{"formula": "SrAg2InAl", "sg": "Imm2", "xc": "r2SCAN meta-GGA", "elastic constant (C11) [GPa]": 89.0, "elastic constant (C12) [GPa]": 24.9, "elastic constant (C13) [GPa]": 51.5, "elastic constant (C22) [GPa]": 88.1, "elastic constant (C23) [GPa]": 51.1, "elastic constant (C33) [GPa]": 76.1}